one W atom on substrate-free monolayer 1H-WS₂ with an isolated O_S point defect in the top S sublayer by RPBE on r2SCAN+rVV10 geometries (remark: not checked against measurements; assumes that the spin changes freely; a lower state that displaces an atom of the sheet isn't counted) -> barrier to cross the sheet from its most stable binding site 3.98 eV
amorphous 3:1:2 indium-gallium-zinc oxide, O atom (bonded to 2 In and 2 Zn at 2.01 to 2.28 Å), melt-quench model no. 7, without defects by HSE06 on r2SCAN geometries (remark: such values missed their lab check; a learned potential made the glass) -> ¹⁷O quadrupole coupling constant (C_Q) -1.54 MHz
AlMe3 adsorbed on dried amorphous SiO2, with strained, exposed Si and 1.4 free OH per nm², coverage 0.69 per nm², intact by RPBE-D3//r2SCAN+rVV10 (remark: the same calculation in r2SCAN+rVV10 missed its lab check; partly dissociated, with a bond stretched by over 18%; one small patch, and a learned potential made the glass; the surface is metastable, as it has a lower form; at best metastable, as a reacted form is lower in r2SCAN+rVV10) -> adsorption energy with respect to half a free trimethylaluminium dimer -0.81 eV
amorphous Al2O3 with 7.2 OH per nm², reaction O-H* + MoCl5 → O-MoCl4* + HCl at a full inhibitor layer of phenol (bound by phenol + OH* → C6H5O* + H2O; 3.6 per nm²), 1.11 nm² cell, gas at 10 Pa by transition-state theory on r2SCAN+rVV10 (remark: not checked against measurements; from a constrained structure, not a true saddle; one patch of a glass that a learned potential made; the slab has a lower form; with estimated vibrations) -> log10 of the net rate per site in s⁻¹ at 250 °C, for this reaction in the absence of competing ones -17.8, log10 of the net rate per site in s⁻¹ at 400 °C, for this reaction in the absence of competing ones -14.4, log10 of the net rate per site in s⁻¹ at 550 °C, for this reaction in the absence of competing ones -12.2
(100) surface of CsCl-type NiAl with one Si atom per periodic cell adsorbed on its terminating Al plane, surface cell area 131 Å² by r2SCAN meta-GGA (remark: not checked against measurements) -> share of surface-reflected electrons that conserve k∥ 0.78, electron band-switching probability on reflection 0.03
vacuum-separated HfO₂ (101) slab containing 8 cation planes and constructed from the non-centrosymmetric orthorhombic structure (space group Pca2_1), polar along c, each face carrying 2 × 2 F in place of 2 O per 36 Å² by r2SCAN on r2SCAN+rVV10 geometries (remark: not checked against measurements; includes the effect of the field from its faces' net charge; it may have no barrier to the lower form; only metastable) -> slab excess energy over the bulk crystal and isolated HF and H₂O at 0 K, divided by the combined area of both faces -0.285 J m⁻², excess energy over the bulk monoclinic (P21/c) polymorph and free HF and H₂O molecules at 0 K -19.2 meV per cation, oxygen-to-fluorine substitution energy of the bare film per O replaced by 2 F (reactant HF, byproduct H₂O, negative if favorable) -2.707 eV
Si, iridium interstitial, charge 0, spin 1/2, about Cs symmetry, nucleus: Si with 4 Si at 2.33 to 2.52 Å and 1 Ir at 2.44 Å, 3.96 Å from the atom with the most spin, mean of 2 alike by HSE06 hybrid DFT -> atomic spin population (Voronoi partitioning) 0.026 electrons, s-projected spin magnetization within the atom's PAW sphere -0.001 electrons, integrated p spin density inside the atomic PAW sphere 0.005 electrons, d-orbital spin population in the atom's PAW sphere 0.003 electrons
amorphous In-Ga-Zn oxide (In:Ga:Zn = 4:1:1), O atom (bonded to 3 In and 1 Zn; 2.56 Å from the defect) at an O vacancy holding one H (charge -1; as H on metal; the missing O was bonded to 3 In and 1 Ga; nearest metals In at 1.6 Å, In at 1.7 Å, In at 2.5 Å, In at 3.3 Å and In at 3.4 Å) by r2SCAN meta-GGA (remark: not checked against measurements; a learned potential made the glass; it may ionize in a larger cell; metals trap two of the electrons, and in HSE06 such forms are almost never as stable as charge +1; without the cell's charged background, about 0.2 eV higher per unit of positive charge; with the core hole its sign may differ) -> initial-state O 1s binding energy relative to the average for oxygen in the defect-free film -0.69 eV, O 1s binding energy shift in the initial-state approximation, relative to the same atom without the defect -0.59 eV
surface step SiHOC(CH₃)(CHC(CH₃)(O))* → SiOC(CH₃)(CHC(CH₃)(O))* + H* on the Mo(110) surface by rev-vdW-DF2 -> transition-state Si–H bond length for the bond being broken 1.88 Å, ν_imag of the transition state (magnitude, slab frozen) 493 cm⁻¹, net Bader charge of the adsorbate at the transition state -1.75 e, ΔZPE‡ (forward) -0.06 eV
gas-phase dissociative ionization e⁻ + Cu(PMe3) → Cu⁺ + PMe3 + 2 e⁻ by B2GP-PLYP-D3(BJ)//ωB97X-D3(BJ) (remark: not checked against measurements) -> thermochemical threshold at 0 K 8.73 eV
gaseous NbO(OMe)2⁻, singlet, anion of: dimethoxooxoniobium by ωB97X-D3(BJ) -> minimum Nb–O distance between central atom and ligand 1.729 Å, longest Nb–O distance from the central atom to a ligand 1.946 Å, smallest ∠(O–Nb–O) 117 deg, largest oxygen–niobium–oxygen bond angle 126 deg
Sb-doped Ru(0001) (one substitutional Sb in the topmost layer) by rev-vdW-DF2 -> height of Sb relative to the top atomic plane of the clean surface 0.46 Å, Sb off-centering distance 0.46 Å, shortest d(Sb–Ru) 2.83 Å, partial charge on Sb from Bader analysis 0.14 e, maximum relaxation distance of any host atom 0.09 Å
fcc Cu(111) under a thin melt-quenched SiOCH layer, layer of 62 atoms per nm², mean of 2 samples, 89 Å² surface cell by r2SCAN + Boltzmann transport (remark: this method missed its lab check; a learned potential made the layer) -> surface diffuseness 1 − p (0 = fully specular) 0.981, excess resistivity × film thickness per surface, thick-film limit 11.44 μΩ cm nm
a 4-layer stack of BN in Ab Ca Ab Ba stacking, sites lettered from the bottom, anions in capitals by r2SCAN+rVV10 -> lattice constant a (taken from the isolated layer and kept fixed) 2.498 Å
S at the fcc Cu Σ5 (310)[001] symmetric tilt GB, areal solute density 1/0.81 nm⁻² by GGA-PBEsol (remark: only its sign in r2SCAN was checked against measurements) -> Rice-Wang change in work of separation per solute atom, solute left in its as-cleaved position (negative if embrittling) -1.51 eV
one Pt atom on free-standing monolayer 1H-MoS2 with two S vacancies, one in each face and as close as they can be by rev-vdW-DF2 on r2SCAN+rVV10 geometries (remark: the same calculation in r2SCAN+rVV10 missed its lab check) -> E_b at the lowest-energy site, relative to the free atom (positive = bound) 5.42 eV, energy at the top of the pass-through barrier, relative to the atom far from the sheet -2.68 eV, energy at the most stable site relative to an adatom on the pristine sheet -2.34 eV, saddle-point energy for permeation through the sheet, relative to an adatom on the pristine sheet 0.40 eV